DFT results

With SCAN, we obtain for Ge₂Sc₂Te₅ (#164) (P3̄m1-ordered, unlike-pair fraction 0%) (remark: doubtful: it includes the strain energy of another functional's geometry) a total energy minus that of the P3̄m1 configuration in which 29% of pairs are unlike of 87.92 meV per atom.
With rev-vdW-DF2, we obtain for Pb₂Sc₂Se₅ (#164) (P3̄m1-ordered, unlike-pair fraction 43%) a total energy minus that of the P3̄m1 configuration in which 29% of pairs are unlike of 27.34 meV per atom.